DFT results

Crystal; Space group; Case; Theory; Sn-Ga bond length (4 nearest Ga atoms) [Å]; Force constant k of the Sn–Ga stretch (4 nearest Ga atoms) [eV/Å²]
zinc-blende GaP; F-43m; Sn on P's site, charge -1; r²SCAN; 2.50; 8.7